DFT results

r2SCAN+U predicts that SrFe(CO3)2 in P-1 has an effective mass of holes at 25° to the ac-plane normal of 44 m0. DFT (r2SCAN) gives a (1 1 0)-oriented surface of BaAu2O4 in I41/a (a half layer of Au termination above O) an ESS − EV (filled surface states) of 0.32 eV and a bulk CBM minus lowest unoccupied surface-state energy of 0.95 eV. r2SCAN with HSE06 band edges predicts that F incorporated on the O sublattice (F_O) in Sc2W3O12 in Pbcn (position 8d, fractional coordinates 0.17, 0.36, 0.2, growth limit with the lowest E_form for this defect) has a formation energy (EF = Eg/2) of 0.62 eV. r2SCAN+SOC predicts that negative charge carriers (e⁻) in P-AuBr has a max. power factor/τ (T = 900 K) of 69 ×10¹⁰ W/(m K² s). r2SCAN+SOC gives negative charge carriers (e⁻) in K5AuAs2 in P63/mmc (remark: The undoped crystal's own electrons and holes change the coefficient by 10 μV/K or more up to 10¹⁸ per cm³ at 900 K, and the second set's often at heavier doping and lower temperature too. Those values hang on the gap, and on giving electrons and holes the same relaxation time. r2SCAN usually makes a gap too narrow. HSE06 gives these bands a gap of 1.00 eV) a maximum PF/τ at 900 K with a Seebeck coefficient of at least 100 μV/K in magnitude of 12 ×10¹⁰ W/(m K² s). DFT (r2SCAN) gives Ti3Cu2Ga in P4/mmm a Néel temperature TN of 94 K and a Weiss temperature of 172 K. r2SCAN+SOC gives ordered Cs2K0.5Li0.5FeF6 in R-3m a m_orb(Fe) for M ∥ c of 0.012 μ_B and an orbital moment μL of Fe for spins parallel to the a axis of 0.012 μ_B. DFT (r2SCAN) predicts that Ni2Pt9Au in P4/mmm has an EFG Vzz (Au) of 2.31 ×10²¹ V/m² and a gold electric field gradient (EFG) asymmetry parameter of 0.00. DFT (r2SCAN) gives Nb2CoPt9 in P4/mmm an EFG Vzz (Nb) of -0.54 ×10²¹ V/m², a niobium electric field gradient (EFG) asymmetry parameter of 0.26, a Nb quadrupolar coupling constant CQ (absolute value) of 4.16 MHz, a maximum niobium nuclear quadrupole resonance (NQR) frequency of 0.690 MHz, an EFG Vzz (Co) of 4.56 ×10²¹ V/m² and a cobalt electric field gradient (EFG) asymmetry parameter of 0.10. DFT (r2SCAN) predicts that Ba5SrPd in Immm has an EFG Vzz (Sr) of -2.15 ×10²¹ V/m², a strontium electric field gradient (EFG) asymmetry parameter of 0.67, a Sr quadrupolar coupling constant CQ (absolute value) of 15.9 MHz, a maximum strontium nuclear quadrupole resonance (NQR) frequency of 2.55 MHz, an EFG Vzz (Pd) of -5.60 ×10²¹ V/m² and a palladium electric field gradient (EFG) asymmetry parameter of 0.03. DFT (r2SCAN) predicts that the 197Au Mössbauer spectrum of Sr2NiAuN in P4/mmm has an Au Mössbauer ΔEQ of -1.09 mm/s, an EFG Vzz (Au) of -10.3 ×10²¹ V/m² and a gold electric field gradient (EFG) asymmetry parameter of 0.00. r2SCAN+SOC gives LiFeP in P4/nmm a magnetocrystalline anisotropy coefficient of 0.077 MJ/m³ and a MCA energy of 0.020 meV per magnetic atom. r2SCAN+SOC predicts that Fe2RuPt9 in P4/mmm has a magnetocrystalline anisotropy coefficient of 2.68 MJ/m³ and a MCA energy of 0.99 meV per magnetic atom. DFT (r2SCAN) gives ScFe2Ge2 in Pbcm a Weiss temperature of -78 K. r2SCAN+SOC predicts that V6WRu5 in Cmmm has an orbital moment μL of W for spins parallel to the a axis of -0.007 μ_B and a W orbital moment for magnetization along the b axis of -0.007 μ_B. DD-RSH-CAM gives Al on Sn's site in SnGe3O8 in Immm (remark: further charges may be stable) an ε(+1/0) − Ev of 1.30 eV and an Ec − ε(+1/0) of 3.36 eV.